Computed values

We ran r²SCAN on a 2D form of ZrS2 (-0.75% uniaxial strain along a shortest lattice vector) and found that its strain energy per atom is 0.599 meV/atom and its in-plane uniaxial stress (+ tensile, − compressive) is -0.608 N/m. When ScInN2 (C2/m, #12) (-0.5% biaxial strain in the (001) plane) is calculated with PET-MAD-S 1.6 (machine-learned potential), the strain energy per atom is 0.721 meV/atom and the mean in-plane stress σ_∥ (positive = tensile) is -1.935 GPa. We ran LDA on SnSi5 (P3m1, #156) (-0.5% biaxial strain in the (0001) plane) and found that its strain energy per atom is 0.608 meV/atom and its mean in-plane stress σ_∥ (positive = tensile) is -0.891 GPa. When Ge2Si3 (C2/m) (-1% biaxial strain in the (001) plane) is calculated with PET-MAD-S 1.6 (machine-learned potential), the strain energy per atom is 1.984 meV/atom and the mean in-plane stress σ_∥ (positive = tensile) is -1.559 GPa. When BiSbSe3 (Cc, #9) (+1% biaxial strain in the (100) plane) is calculated with WC, the strain energy per atom is 1.195 meV/atom and the mean in-plane stress σ_∥ (positive = tensile) is 0.723 GPa. We ran PBE on Sr2AgGaO4 (P4/mmm, #123) (+3% shear strain between [110] and [001]) and found that its strain energy per atom is 0.658 meV/atom and its τ_shear is 0.453 GPa. We ran EAM (force field) on Fe (Im-3m, #229) (-0.8% biaxial strain in the (001) plane) and found that its strain energy per atom is 1.007 meV/atom and its mean in-plane stress σ_∥ (positive = tensile) is -1.731 GPa. We ran SevenNet-l3i5 (machine-learned potential) on HfZr3O8 (Pmm2, #25) (+1% biaxial strain in the (010) plane) and found that its strain energy per atom is 1.572 meV/atom and its mean in-plane stress σ_∥ (positive = tensile) is 2.103 GPa.